Calculated properties

φ-Al10Mn3 | DFT (LDA) | average DOS within approximately ±0.4 eV of the Fermi level: 0.508 states/eV per atom | spin polarization P close to the Fermi level: 8.47 % | largest single-site spin moment (m_max): 0.912 Bohr magnetons
Mg7Sb [Fm-3m], Li substituting for Mg (next to 12 Mg), 1 in 28 | SOGGA | average DOS within approximately ±0.4 eV of the Fermi level: 0.407 states/eV per atom
rhombohedral AlCaCu2 [No. 166], neutral hydrogen interstitial (H_{i}), 32-atom cell | HISS | average DOS within approximately ±0.4 eV of the Fermi level: 0.323 states/eV per atom
TiMoS4 [P-6m2] | GFN1-xTB (tight binding) (remark: doubtful: it relaxed to a cell whose proportions differ from the given one's by over 8%) | average DOS within approximately ±0.4 eV of the Fermi level: 0.520 states/eV per atom
hexagonal P4Ru6Sc [No. 187] | HSE12s | average DOS within approximately ±0.4 eV of the Fermi level: 0.307 states/eV per atom
tetragonal Pt3RhZn4 [No. 123], magnesium substitutional on zinc (Mg_{Zn}), 1 in 16 | DFT-r2SCAN | average DOS within approximately ±0.4 eV of the Fermi level: 0.235 states/eV per atom
LaIrZn [Pnma] | mTASK | average DOS within approximately ±0.4 eV of the Fermi level: 0.448 states/eV per atom
Pt5Ag [P4/mmm], neutral Pt vacancy (site 1 of 3), 24-atom cell | DFT-PBEsol | average DOS within approximately ±0.4 eV of the Fermi level: 1.087 states/eV per atom
monoclinic Co8Fe3Pd2 [No. 12] | DFT-PBEsol | average DOS within approximately ±0.4 eV of the Fermi level: 1.034 states/eV per atom | spin polarization P close to the Fermi level: -54.48 % | largest single-site spin moment (m_max): 2.766 Bohr magnetons
monoclinic Hf2Se4Te6Zr3 [No. 8] | rev-vdW-DF2 | average DOS within approximately ±0.4 eV of the Fermi level: 0.261 states/eV per atom
tetragonal Ga9ScY2 [No. 123], neutral gallium vacancy (V_{Ga}) (site 1 of 4), 24-atom cell | r2SCAN+SOC | average DOS within approximately ±0.4 eV of the Fermi level: 0.361 states/eV per atom
tetragonal CuNb2Ti [No. 99], neutral hydrogen interstitial (H_{i}), 32-atom cell | OFR2 | average DOS within approximately ±0.4 eV of the Fermi level: 1.005 states/eV per atom